{"formula": "missing O atom with H added, near the boundary of amorphous SiO2 on amorphous InGaZnO4 (model 2)", "case": "5.7 Å into the amorphous SiO2 from interface 1", "xc": "HSE06", "remark": "one site in one model; the passivant doesn't stay bonded at the defect; its depth differs with its charge; not checked against measurements", "reaction energy of passivation with H2 as the atomic reservoir, EF at midgap of amorphous InGaZnO4 (negative if exothermic) [eV]": -1.53}